Computed values

- InSnS$_3$ in P$\bar{3}$1m: LDA formation energy -0.4 eV/atom
- CaBr$_2$Cl$_2$ in P$\bar{1}$: optB88-vdW formation energy -1.7 eV/atom
- BaAg2SiS3Se in P1: AM05 formation energy -0.8 eV/atom
- Ca$_2$SrSn$_2$O$_7$ in I4/mmm: r2SCAN+D3(BJ) formation energy -2.6 eV/atom
- Ga5AlN6 in Cmmm: PBEsol formation energy -0.3 eV/atom
- SrLaPt$_2$As$_2$ in P$\bar{3}$m1: PBEsol formation energy -1.2 eV/atom
- Ge$_4$S$_6$SeTe in R3m: PBEsol formation energy -0.2 eV/atom
- BaSr in P6$_3$/mmc: MS-B86bl formation energy 0.0 eV/atom
- BaCaNi2Ru2Ge4 in C222: r2SCAN+rVV10 formation energy -0.5 eV/atom
- NaBaScWO6 in F-43m: BLYP formation energy -3.0 eV/atom
- Li$_2$TlAsCl$_6$ in R$\bar{3}$: MACE-MPA-0 (machine-learned potential) formation energy -1.3 eV/atom
- Sr$_2$AlNbO$_6$ in Fm$\bar{3}$m: SevenNet-l3i5 (machine-learned potential) formation energy -3.0 eV/atom
- BaCaIrAgN in Imma: LDA formation energy -0.7 eV/atom
- ZrRuN in P4/nmm: HSE06 formation energy -1.1 eV/atom
- chalcopyrite ZnGeP2 in I-42d: r²SCAN formation energy -0.3 eV/atom; vs experiment: formation enthalpy -96.7 kJ/mol
- Sr$_2$CAs$_2$ClBr in Cm: optB88-vdW formation energy -1.1 eV/atom
- KCuSe in P$\bar{6}$m2: HSE06 formation energy -0.8 eV/atom
- NbTi$_2$Mo$_3$ in Amm2: HSE06 formation energy 0.0 eV/atom
- RuW3O8 in Immm: PBEsol formation energy -1.8 eV/atom
- Ba10CaLa in I4/mmm: WC (remark: doubtful: it includes the strain energy of another functional's geometry) formation energy 0.1 eV/atom
- Ti$_3$TeSe in Cmcm: rSCAN (remark: doubtful: it includes the strain energy of another functional's geometry) formation energy -0.8 eV/atom
- LaNiSiN in P4/nmm: r²SCAN formation energy -1.2 eV/atom
- HfTaCSb in P$\bar{6}$m2: HSE06 formation energy -0.7 eV/atom
- Hg$_2$SnSiBi$_4$ in I$\bar{4}$: LDA (remark: doubtful: it includes the strain energy of another functional's geometry) formation energy 0.2 eV/atom